Simulation summary

[r²SCAN+rVV10] (110) ZnF2 surface, reaction Zn* + 2 F* + 2 Si(CH3)3(OCH3)(g) → Zn vacancy + Zn(OCH3)2(g) + 2 SiF(CH3)3(g) at a top Zn atom (originally bonded to 5 F), 1.65 nm² cell (remark: this method missed its lab check on which materials etch): ΔE_overall per atom removed = 3.71 eV
[r²SCAN+rVV10] β-Si3N4(10-10) surface without terminating groups, etch step SOCl2(g) → Cl (on 1 Si) + SOCl (on 1 N), with the surface's N-Si parted (SOCl2 breaking its S-Cl bond), 1.32 nm² cell: HOMO level of the slab before the etch step (E_vac = 0) = -5.13 eV, E_LUMO (slab, before reaction, vs. vacuum) = -3.27 eV, Δμ_⊥ per cell (initial surface → adsorbed products, outward positive) = -0.25 e Å